DFT results

GGA-PBEsol run on otherwise H-saturated Si(110) surface, band of the Si-H stretch of SiH bonded to two Cl and Si (one mode per cell) at the reacting site after the step SiH2Cl2(g) → SiHCl2* + H* (at two bonded surface atoms (bare Si and bare Si)), A_cell = 1.3 nm² (remark: the product may have lower forms) finished: average length of the stretching bonds = 1.492 Å
rev-vdW-DF2 run on β-Si3N4(0001) functionalized with NH2 at 6.0/nm² and NH at 6.0/nm², band of the N-H stretch of weakly hydrogen-bonded NH bonded to two Si (3 modes per cell) at the reacting site before the step N-H* + Hf(OMe)4 → N-Hf(OMe)3* + MeOH, A_cell = 1.5 nm² finished: average length of the stretching bonds = 1.032 Å
r2SCAN+rVV10 run on hydroxylated α-Al2O3(0001), with 15.3 bridging OH per nm², band of the O-H stretch of hydrogen-bonded OH bonded to two Al and Hf (2 modes per cell) at the reacting site before the step O-H* + O-HfCl3* → (O)2HfCl2* + HCl (earlier: HfCl4 binds at O-H and loses Cl as HCl), 1.4 nm² cell finished: average length of the stretching bonds = 0.986 Å, Cartesian force constant of the bonded pair projected onto the bond axis = 38.9 eV/Å², length of the H···O hydrogen bond = 2.03 Å
GGA-PBEsol run on α-cristobalite SiO2(101) surface with 4.9 NH2/nm², band of the symmetric N-H stretch of NH2 bonded to Si (4 modes per cell) at the reacting site after the step N-H* + HfCl4 → N-HfCl3* + HCl, A_cell = 1.6 nm² (remark: one of several forms of this termination; the product may have lower forms) finished: average length of the stretching bonds = 1.026 Å
GGA-PBEsol run on H-covered 3C-SiC(001)-2×1, band of the Si-H stretch of SiH bonded to two C and Si (one mode per cell) at the reacting site after the step CH3(g) + H* → CH4(g) (at a surface Si atom), A_cell = 1.5 nm² (remark: the product may have lower forms) finished: average length of the stretching bonds = 1.504 Å
rev-vdW-DF2 run on a-HfO2 surface at a coverage of 6.7 OH/nm², band of the O-H stretch of OH bonded to two Hf (the highest in wavenumber of 3 such; one mode per cell), A_cell = 1.2 nm² (remark: one small patch, and a learned potential made the glass) finished: average length of the stretching bonds = 0.969 Å